Formula; Space group; Theory; NN Cu–S separation [angstrom]; NN Cu–Se separation [angstrom]; NN Sc–S separation [angstrom]; NN Ca–S separation [angstrom]
ScCuCaSeS2; Cmcm, #63; r2SCAN; 2.27; 2.42; 2.61; 2.93